First-principles data

Q: What does DFT (r2SCAN) give for an O atom (bonded to 3 Ga; 3.71 Å from the defect) at an O vacancy holding one H (charge -1; as H on metal; the missing O was bonded to 1 In, 1 Ga and 2 Zn; nearest metals Ga at 1.7 Å, Zn at 1.9 Å, In at 2.4 Å, Zn at 2.5 Å and Ga at 3.5 Å) in amorphous InGaZnO4 quenched at 3 K/ps (remark: not checked against measurements; a learned potential made the glass; it may ionize in a larger cell; metals trap two of the electrons, and in HSE06 such forms are almost never as stable as charge +1; without the cell's charged background, about 0.2 eV higher per unit of positive charge; with the core hole its sign may differ)?
A: The initial-state O 1s core-level binding energy shift relative to the O average in the defect-free film is 0.38 eV and the initial-state O 1s core-level shift (CLS) from the same atom's binding energy in the pristine structure is -0.13 eV.